W8V (space group I4/mmm, #139), single copper impurity atom; r2SCAN meta-GGA; solution energy of Cu: 1.80 eV; solution enthalpy ΔH_sol of Cu at the solid solubility limit: 1.80 eV; volume change per Cu solute atom: -0.7 Å3; heat of solution at saturation minus that from the element: 0.00 eV
W8Hf (space group I4/mmm, #139), single copper impurity atom; r2SCAN meta-GGA; solution energy of Cu: 1.72 eV; solution enthalpy ΔH_sol of Cu at the solid solubility limit: 1.79 eV; volume change per Cu solute atom: -2.2 Å3; heat of solution at saturation minus that from the element: 0.07 eV
Zr3SiN (space group Cmcm, #63), single copper impurity atom; r2SCAN meta-GGA; solution energy of Cu: -0.17 eV; solution enthalpy ΔH_sol of Cu at the solid solubility limit: 0.31 eV; volume change per Cu solute atom: 0.9 Å3; heat of solution at saturation minus that from the element: 0.49 eV
VFeB6 (space group Pmmn), dilute Cu solute; r2SCAN meta-GGA; solution energy of Cu: 1.54 eV; solution enthalpy ΔH_sol of Cu at the solid solubility limit: 1.54 eV; volume change per Cu solute atom: 1.0 Å3; heat of solution at saturation minus that from the element: 0.00 eV
IrCo3Fe4 (space group Im-3m, #229), single copper impurity atom; r2SCAN meta-GGA; solution energy of Cu: 0.16 eV; solution enthalpy ΔH_sol of Cu at the solid solubility limit: 0.16 eV; volume change per Cu solute atom: -1.8 Å3; heat of solution at saturation minus that from the element: 0.00 eV
α-Ta2C, single copper impurity atom; r2SCAN meta-GGA; solution energy of Cu: 2.76 eV; solution enthalpy ΔH_sol of Cu at the solid solubility limit: 2.76 eV; volume change per Cu solute atom: -2.5 Å3; heat of solution at saturation minus that from the element: 0.00 eV
Zr5CN4 (space group R-3m, #166), single copper impurity atom; r2SCAN meta-GGA; solution energy of Cu: 1.68 eV; solution enthalpy ΔH_sol of Cu at the solid solubility limit: 1.68 eV; volume change per Cu solute atom: -1.2 Å3
Ti8N7 (space group P-1), dilute Cu solute; r2SCAN meta-GGA; solution energy of Cu: 2.73 eV; solution enthalpy ΔH_sol of Cu at the solid solubility limit: 2.73 eV; volume change per Cu solute atom: 0.4 Å3; heat of solution at saturation minus that from the element: 0.00 eV
Ti4C3N (space group Pm-3m, #221), single copper impurity atom; r2SCAN meta-GGA; solution energy of Cu: 2.60 eV; solution enthalpy ΔH_sol of Cu at the solid solubility limit: 2.60 eV; volume change per Cu solute atom: 10.7 Å3; heat of solution at saturation minus that from the element: 0.00 eV
Fe5SiN6 (space group C2, #5), single copper impurity atom; r2SCAN meta-GGA; solution energy of Cu: 0.79 eV; solution enthalpy ΔH_sol of Cu at the solid solubility limit: 0.79 eV; volume change per Cu solute atom: 0.3 Å3; heat of solution at saturation minus that from the element: 0.00 eV
Zr2CN (space group R-3m, #166), single copper impurity atom; r2SCAN meta-GGA; solution energy of Cu: 2.10 eV; solution enthalpy ΔH_sol of Cu at the solid solubility limit: 2.16 eV; volume change per Cu solute atom: 10.7 Å3; heat of solution at saturation minus that from the element: 0.06 eV
Co2HfGe (space group Fm-3m), dilute Cu solute; r2SCAN meta-GGA; solution energy of Cu: 0.65 eV; solution enthalpy ΔH_sol of Cu at the solid solubility limit: 0.65 eV; volume change per Cu solute atom: -3.0 Å3; heat of solution at saturation minus that from the element: 0.00 eV
W2NbB3 (space group Cmcm, #63), single copper impurity atom; r2SCAN meta-GGA; solution energy of Cu: 1.38 eV; solution enthalpy ΔH_sol of Cu at the solid solubility limit: 1.38 eV; volume change per Cu solute atom: -3.7 Å3; heat of solution at saturation minus that from the element: 0.00 eV
Ti6Sc3N8 (space group P-31m, #162), single copper impurity atom; r2SCAN meta-GGA; solution energy of Cu: 3.32 eV; solution enthalpy ΔH_sol of Cu at the solid solubility limit: 3.40 eV; volume change per Cu solute atom: 11.8 Å3; heat of solution at saturation minus that from the element: 0.07 eV
ScB2C (space group Pbam, #55), single copper impurity atom; r2SCAN meta-GGA; solution energy of Cu: 1.92 eV; solution enthalpy ΔH_sol of Cu at the solid solubility limit: 1.92 eV; volume change per Cu solute atom: 0.4 Å3; heat of solution at saturation minus that from the element: 0.00 eV
Ni3Co2U (space group R3m, #160), single copper impurity atom; r2SCAN meta-GGA; solution energy of Cu: -0.13 eV; solution enthalpy ΔH_sol of Cu at the solid solubility limit: -0.08 eV; volume change per Cu solute atom: 0.5 Å3; heat of solution at saturation minus that from the element: 0.05 eV